MoCl5 adsorbed on bare Pt(111), coverage 0.94 per nm², intact by rev-vdW-DF2 => length of the shortest adsorbate-to-surface Mo-Pt bond 2.46 Å